PET-OMAD-S+D3(BJ) (machine-learned potential) gives CdSe (#154) (remark: doubtful) a shear modulus (Hill average) of 33.09 GPa, a Young's modulus (Hill average) of 87.26 GPa, an elastic constant C11 of 121.6 GPa, an elastic constant C12 of 54.53 GPa, an elastic constant C13 of 64.31 GPa and an elastic constant C33 of 112.5 GPa. When CdSe (P63mc) is measured, the shear modulus is 15.3 GPa and the Young's modulus is 42 GPa.

r2SCAN predicts that a sheet of SnPtS4 (remark: doubtful: it includes the strain energy of another functional's geometry) has an energy of formation of -0.50 eV/atom.

PBEsol gives a two-dimensional structure of WTaS4 (at the lattice parameters of TaWSe4) a mean distance to the nearest neighbour of 2.440 Å, a height between the outermost atoms of 3.046 Å and a mean distance from the S site to its 3 nearest neighbours of 2.456 Å.

PBEsol predicts that a two-dimensional structure of Sb2Te2Se (biaxial in-plane strain ε = +4%) has a mean distance to the nearest neighbour of 2.818 Å, a height between the outermost atoms of 6.340 Å, a shortest distance from Se to its first shell of neighbours of 2.605 Å and a longest distance from Se to its first shell of neighbours of 3.174 Å.

SevenNet-l3i5 (machine-learned potential) gives SnSi5C6 (#156) (+1.5% [11-20] uniaxial strain) an energy relative to the unstrained cell of 2.415 meV/atom and a uniaxial stress, positive in tension of 4.535 GPa.

PBEsol predicts that Ni3Fe3O8 (#44) (-1.6% [001] uniaxial strain) (remark: doubtful) has a density of states within about 0.4 eV of the Fermi level of 0.574 states/eV per atom, a spin polarisation near the Fermi level of -85.64 %, a largest spin moment on one atom of 3.105 μB, an energy relative to the unstrained cell of 0.942 meV/atom and a uniaxial stress, positive in tension of -2.138 GPa.

r2SCAN+rVV10 predicts that Li2ZrWO6 (P4/m) has a volume of 11.6 Å³/atom.

LDA predicts that Pb3Ca (#221) (remark: doubtful) has a density of states within about 0.2 eV of the Fermi level of 0.318 states/eV per atom and a mean Fermi velocity of 5.740 10⁵ m/s.